DFT results

(010) KBr2 surface (space group C2/m), film thickness 9.8 Å / HSE06 / electron affinity (EA) 3.66 eV
WMo2Se3Te3, two-dimensional (2D) nanosheet / LDA (remark: doubtful) / electron affinity (EA) 3.84 eV
(100) Rb2MgCl2I2 surface (space group I4/mmm), film thickness 5.1 Å / PBEsol / electron affinity (EA) 2.13 eV
(010) Ca2HfPbO6 surface (space group P2_1/c), film thickness 11.6 Å / PBEsol / electron affinity (EA) 4.43 eV
(100) Cu2GeSeTe2 surface (space group Imm2), film thickness 6.4 Å / HSE06 (remark: doubtful) / electron affinity (EA) 4.92 eV
LiAlSi2O6 (space group C2/c), (001) surface, 7.4 Å film / r2SCAN+D3(BJ) / electron affinity (EA) 2.65 eV
ZnBr2, neutral Zn vacancy in a sheet, 36-atom cell / HISS / electron affinity (EA) 5.30 eV
(110) Sr3CaS4 surface (space group P4/mmm), film thickness 5.9 Å / AM05 / electron affinity (EA) 1.41 eV
(110) cubic boron arsenide surface (space group F-43m), film thickness 22.0 Å / HSE06@PBE / electron affinity (EA) 4.37 eV
(010) In3Ga2P5 surface (space group Imm2), film thickness 10.1 Å / PBEsol / electron affinity (EA) 4.02 eV
PbBi2Po4 (space group R-3m), two-dimensional (2D) nanosheet, layer count 1 / SCAN+rVV10 / electron affinity (EA) 4.62 eV
Sn3Se2S4, two-dimensional (2D) nanosheet / HSE03 / electron affinity (EA) 5.08 eV
(110) half-Heusler ScNiSb surface, film thickness 10.7 Å / LDA / electron affinity (EA) 3.79 eV
(10-10) NiGaF6 surface (space group R-3), film thickness 7.1 Å / r2SCAN / electron affinity (EA) 8.94 eV
CsNa5Bi2 (space group P3m1), (11-20) surface, 13.6 Å film / r2SCAN / electron affinity (EA) 3.00 eV
(100) Ag3SiTe4 surface (space group I-42m), film thickness 12.3 Å / PBEsol / electron affinity (EA) 4.47 eV
In3GaSe3S, two-dimensional (2D) nanosheet / HSE06 (remark: doubtful) / electron affinity (EA) 4.04 eV
(100) AgBiSF2 surface (space group Cmcm), film thickness 3.8 Å / r2SCAN / electron affinity (EA) 3.02 eV
(010) ScSbTe surface (space group Pnma), film thickness 8.1 Å / HSE06 (remark: doubtful) / electron affinity (EA) 4.61 eV
Al4PAs3 (space group P3m1), (11-20) surface, 4.0 Å film / PBEsol / electron affinity (EA) 3.79 eV
(001) lithium oxide surface (space group Pnma), film thickness 8.7 Å / r2SCAN / electron affinity (EA) 0.87 eV
Sn2Ge2S3Se5 (space group Pm), two-dimensional (2D) nanosheet, layer count 1 / PBEsol+D3 (remark: doubtful) / electron affinity (EA) 5.70 eV
Pb5S3Se2 (space group C2/m), (110) surface, 8.0 Å film / HSE06 / electron affinity (EA) 3.40 eV
Ba2MgAsSb, (100) surface slab, with a thickness of about 10 Å, orientation given in the ordered crystal's own axes / r2SCAN / electron affinity (EA) 2.53 eV